PBE run on Re3Ni intermetallic, film with its surfaces parallel to the (0001) planes, ca. 9 Å thick finished: vacuum work function = 5.32 eV
r2SCAN run on Al2SeS (Pmn21) finished: theoretical energy band gap = 2.03 eV
PBE run on Pd, (111)-oriented surface, t_film = 9.1 Å finished: density of states N(E) averaged over approximately E_F ± 0.2 eV = 2.331 states/eV per atom
HSE06@PBE run on ordered Ga0.75Al0.25As0.5P0.5 (Cm, no. 8), (010)-oriented surface, t_film = 3.9 Å finished: conduction band minimum below the vacuum level = 3.41 eV
r2SCAN run on ordered Mg0.8Zn0.2S0.6Se0.4 (Cm, no. 8) finished: lattice parameter a = 6.961 angstrom, cell length b = 20.34 angstrom, cell parameter along the c axis = 4.031 angstrom, mass density = 2.974 g/cc, average nearest-neighbour interatomic distance = 2.435 angstrom, average bond length from Mg to its 4 closest atoms = 2.500 angstrom
LDA run on LiC (lithium carbide) (Immm, no. 71), (100)-oriented surface, t_film = 7.3 Å finished: theoretical energy band gap = 3.30 eV
r2SCAN run on L10 NiCu (P4/mmm), (110) surface, 10.6 Å film (remark: doubtful) finished: density of states N(E) averaged over approximately E_F ± 0.2 eV = 1.292 states/eV per atom
PBE run on SnPbSTe (R3m, no. 160), (11-20)-oriented surface, t_film = 8.8 Å finished: γ_surf = 0.17 J m⁻²
HSE06 run on YSc3Al2N6 (P3m1) finished: theoretical largest energy gap near the Fermi level = 1.239 eV, theoretical electronic gap between occupied and empty levels = 1.239 eV
HSE06 run on KNa2Cl3 (Immm), (010) surface, 14.8 Å film finished: conduction band minimum below the vacuum level = 1.18 eV
SCAN run on Li3Bi intermetallic (P63/mmc, no. 194), (0001)-oriented surface, t_film = 12.7 Å finished: VBM depth below vacuum = 3.06 eV [experiment: Li3Bi (Fm-3m): ionisation energy 3.6 eV (photoemissive threshold)]
PBE+rVV10L run on BiSb3Se2Te4, nanosheet finished: theoretical largest energy gap near the Fermi level = 0.629 eV, theoretical electronic gap between occupied and empty levels = 0.629 eV
HSE06 run on GeBi2S2Te2 (R3m), sheet, 1 layer (remark: doubtful: the step to a band edge, which was taken from another method's bands, may not hold here) finished: VBM depth below vacuum = 5.43 eV
optB88-vdW run on ordered Ta0.6Nb0.4C (Immm, no. 71) finished: theoretical energy band gap = 0.00 eV
PBEsol run on HfTe2 (hafnium telluride), neutral Te-site vacancy (V_Te) in a sheet, 36-atom host supercell finished: vertical height h between the lowest and highest atoms = 3.773 angstrom, mean radial shift ⟨Δr⟩ of the defect's first neighbours (negative if inward) = 0.400 angstrom, largest displacement of a host atom = 0.403 angstrom
PBE+D3(BJ) run on BiSbSeTe2 (R3m, no. 160), nanosheet, number of layers: 1 finished: cleavage energy = 0.45 J m⁻²